Computed values

monoclinic Ba20Ru11IrO48 (Pm, monoclinic) by r²SCAN shifted to the HSE06 gap → static refractive index n(0) 2.29, ε_inf 5.23, n(589 nm) 2.54, Δn (long-wavelength limit) 0.268, optical anisotropy Δn (589 nm) 0.507, absorption threshold for vertical transitions at α = 1 μm⁻¹ 1.73 eV
tetragonal TiRhIrGe (I-4m2, tetragonal) by DFT-r2SCAN → Im ε_inter at ħω = 0.5 eV 44, Im ε_inter at ħω = 0.75 eV 29, Im ε_inter at ħω = 1 eV 22, Im ε_inter at ħω = 1.25 eV 26, Im ε_inter at ħω = 1.5 eV 22, Im ε_inter at ħω = 2 eV 25
Ba4GaBr3 (P2/c) by r²SCAN+rVV10 → electronic density of states at the Fermi level N(EF) 0.49 per eV per atom
orthorhombic LiTlTeSe3 (Cmcm, orthorhombic) by r²SCAN+rVV10 → average Bader charge of Li 0.87 e, average Bader charge of Tl 0.55 e, average Bader charge of Te 0.83 e, average Bader charge of Se -0.75 e
tetragonal CrRh2Cu (P4/mmm, tetragonal) by DFT-r2SCAN → plasma energy 4.14 eV, Fermi velocity vF (rms) 3.23 ×10⁵ m/s, product of resistivity and mean free path 10.4 ×10⁻¹⁶ Ω m², ħω_p,min 2.99 eV, maximum plasma energy ħω_p 4.61 eV, ρλ along the most favorable axis 8.47 ×10⁻¹⁶ Ω m²
monoclinic NaLi2Sc3S6 (C2/m, monoclinic) by DFT-r2SCAN → n-type DOS effective mass 1.7 m0, effective conduction band density of states (300 K) 5.6e+19 cm⁻³, energy difference between the first and second conduction bands 0.36 eV, valence-band hole effective mass 0.74 m0, hole DOS effective mass 1.6 m0, effective density of states at the valence band edge at 300 K 5.2e+19 cm⁻³
monoclinic VSeBr (C2/m, monoclinic) by r²SCAN+rVV10 → CB effective mass mn* within the layers 2.8 m0, n-type DOS effective mass 3.5 m0, effective conduction band density of states (300 K) 1.7e+20 cm⁻³, energy of the next same-spin conduction band above the lowest conduction band 0.00 eV, spin splitting between the conduction band edges 0.50 eV, valence-band hole effective mass 3.0 m0
olivine-type sodium tetrafluoroberyllate by DFT-r2SCAN → minimum beryllium–fluorine bond distance d_min 1.54 angstrom, minimum sodium–fluorine bond distance d_min 2.23 angstrom
hexagonal LaRhSb (P63/mmc, hexagonal) by r²SCAN+rVV10 → plasma energy 4.01 eV, Fermi velocity vF (rms) 3.62 ×10⁵ m/s, product of resistivity and mean free path 12.8 ×10⁻¹⁶ Ω m², ħω_p,min 3.29 eV, maximum plasma energy ħω_p 4.32 eV, ρλ along the most favorable axis 12.6 ×10⁻¹⁶ Ω m²
tetragonal Sr2RhIr3As4 (P-4m2, tetragonal) by DFT-r2SCAN → average Bader charge of Sr 1.40 e, average Bader charge of Rh -0.27 e, average Bader charge of Ir -0.72 e, average Bader charge of As -0.10 e
monoclinic ammonium heptafluoroprotactinate ((NH4)2PaF7) (P21/c, monoclinic) by r²SCAN+rVV10 shifted to the HSE06 gap → RI at 589 nm (along a) 1.55, RI at 589 nm (along c) 1.58, refractive index at 589 nm for light polarized along b 1.58
hexagonal triiron aluminide (Fe3Al) (P63/mmc, hexagonal) by DFT-r2SCAN → Fe 3d partial density of states at the Fermi level per eV per Fe atom 0.46, Al 3p partial density of states at the Fermi level per eV per Al atom 0.29
Sc4AlGeN2 (P-6m2) by DFT-r2SCAN → mean imaginary part of the interband dielectric function from 800 to 2500 nm 27
Rb2AgU2S6 (C2/m) by r²SCAN+rVV10 → volume per atom 28.8 Å3/atom
monoclinic CrOSe (C2/m, monoclinic) by r²SCAN shifted to the HSE06 gap → static refractive index n(0) 2.87, ε_inf 8.26, n(589 nm) 3.41, Δn (long-wavelength limit) 0.651, optical anisotropy Δn (589 nm) 1.017, absorption threshold for vertical transitions at α = 1 μm⁻¹ 2.28 eV
tavorite-type NaFe(SO4)F by r²SCAN+U → average spin moment ms per Fe site including the moments it induces 4 μ_B
trigonal CaRh2P2 (P3221, trigonal) by DFT-r2SCAN → C11 187 GPa, C12 104 GPa, C13 94.4 GPa, C33 216 GPa, C44 65.6 GPa, C14 1.8 GPa
tetragonal LiTl2AgTe4 (I-4, tetragonal) by r²SCAN+rVV10 shifted to the HSE06 gap → theoretical offset of the absorption onset above the band gap 0.03 eV, absorption threshold for vertical transitions at α = 10 μm⁻¹ 1.58 eV, α at 589 nm (direct transitions only) 39 per μm, η_max of an ideal 0.5 μm thick solar cell (direct transitions only) 24.9 %
orthorhombic CaYbBr4 (Cmmm, orthorhombic) by r²SCAN shifted to the HSE06 gap + spin-orbit coupling → RI at 589 nm (along a) 1.79, refractive index at 589 nm for light polarized along b 1.81, RI at 589 nm (along c) 1.85
monoclinic Li2MnInS4 (P2/m, monoclinic) by DFT-r2SCAN → electric field gradient Vzz at Mn 0.59 ×10²¹ V/m², EFG asymmetry (Mn) 0.03, Mn quadrupolar coupling constant CQ (absolute value) 4.70 MHz, highest nuclear quadrupole resonance frequency of manganese 1.41 MHz, electric field gradient Vzz at In -1.25 ×10²¹ V/m², EFG asymmetry (In) 0.11
monoclinic AgCoF5 (C2/c, monoclinic) by r²SCAN+U → bulk elastic modulus 35 GPa
tetragonal AgCNH2S2 (I-42d, tetragonal) by DFT-r2SCAN → in-plane electron effective mass m*ab 0.84 m0, electron effective mass me* along the c direction 0.70 m0
triclinic NaPuAs2O7 (P1, triclinic) by DFT-r2SCAN → volume per atom 15.5 Å3/atom
Fe3GaAs (P-6m2) by DFT-r2SCAN → Im ε_inter at ħω = 0.5 eV 34, Im ε_inter at ħω = 0.75 eV 21, Im ε_inter at ħω = 1 eV 22, Im ε_inter at ħω = 1.25 eV 25, Im ε_inter at ħω = 1.5 eV 27, Im ε_inter at ħω = 2 eV 20